Computed values

[r2SCAN ΔSCF on r2SCAN+rVV10 geometries] silanol-terminated SiO2 (α-cristobalite, (101) face) with 4.9 single ≡Si–OH sites per nm², surface O atom (bonded to H and Si, and to Al of the adsorbate; 0.1 Å below the adsorbate-free surface's top heavy atom) beside the adsorbed product of the step O-AlMe(OiPr)* + H → O-AlMe(OCMe2)* + H2 (earlier: AlMe2(OiPr) monomer binds at O-H and loses Me as CH4), coverage 0.61 per nm² (remark: its lab check passed, but had no case like this; the product may have lower forms): core-level O 1s binding energy (from the vacuum level of the adsorbate-free surface, calibrated to one measured line) = 540.01 eV, core-level O 1s binding-energy shift (relative to the substrate's own line) = 2.04 eV, initial-state part of the O 1s shift (relative to the substrate's own line) = 1.73 eV, final-state (screening) part of the O 1s shift (relative to the substrate's own line) = 0.31 eV
[PBEsol ΔSCF on r2SCAN+rVV10 geometries] HfO2(-111) (monoclinic, hydroxylated, 2.3 terminal OH nm⁻² + 2.3 bridging OH nm⁻²), surface O atom (bonded to 2 Hf, and to C of the adsorbate; 0.7 Å below the adsorbate-free surface's top heavy atom) beside intact adsorbed Mo(CO)6, coverage 0.76 per nm² (remark: its lab check passed, but had no case like this; a bond of the surface opens): core-level O 1s binding energy (from the vacuum level of the adsorbate-free surface, calibrated to one measured line) = 536.77 eV, core-level O 1s binding-energy shift (relative to the substrate's own line) = 1.42 eV
[r2SCAN ΔSCF on r2SCAN+rVV10 geometries] hydroxylated α-Al2O3(0001), with 15.3 bridging OH per nm², O atom (bonded to C and Hf) of intact adsorbed Hf(OMe)4, coverage 0.73 per nm² (remark: its lab check passed, but had no case like this): core-level O 1s binding energy (from the vacuum level of the adsorbate-free surface, calibrated to one measured line) = 534.49 eV, core-level O 1s binding-energy shift (relative to the substrate's own line) = 0.25 eV, initial-state part of the O 1s shift (relative to the substrate's own line) = -0.02 eV, final-state (screening) part of the O 1s shift (relative to the substrate's own line) = 0.27 eV